Computed values

According to r²SCAN, Ru2Al3 (I4/mmm) (Os2Al3-type structure, in tension along [110], other stresses relaxed) (remark: past the first instability in r2SCAN) has a d(Ru–Al) of the most stretched bond at tensile strain ε = 25% of 2.997 angstrom, a d(Ru–Al) of the most stretched bond at tensile strain ε = 27.5% of 3.047 angstrom and a d(Ru–Al) of the most stretched bond at tensile strain ε = 30% of 3.097 angstrom.